DFT results

Q: What does DFT-r2SCAN give for Sc5Ti3N8 in R-3m, rhombohedral?
A: The main component Vzz of the EFG tensor at Ti is 0.49 ×10²¹ V/m², the (Vxx − Vyy)/Vzz at the Ti site is 0.44, the magnitude of CQ(Ti) is 2.91 MHz and the highest NQR transition frequency for Ti is 0.611 MHz.

Task: estimate the DFT-r2SCAN result for Ti2IrPt5 in Pbam, orthorhombic.
Answer: main component Vzz of the EFG tensor at Ti -0.32 ×10²¹ V/m², (Vxx − Vyy)/Vzz at the Ti site 0.67, magnitude of CQ(Ti) 1.90 MHz and highest NQR transition frequency for Ti 0.388 MHz

Q: What does DFT-r2SCAN give for FrTcO4 in I41/amd, tetragonal?
A: The main component Vzz of the EFG tensor at O is 3.12 ×10²¹ V/m², the (Vxx − Vyy)/Vzz at the O site is 0.01, the magnitude of CQ(O) is 1.93 MHz and the highest NQR transition frequency for O is 0.579 MHz.

Q: What does r2SCAN+rVV10 give for C4H14Li2O12P4 in C2/c, monoclinic?
A: The main component Vzz of the EFG tensor at P is 3.88 ×10²¹ V/m² and the (Vxx − Vyy)/Vzz at the P site is 0.99.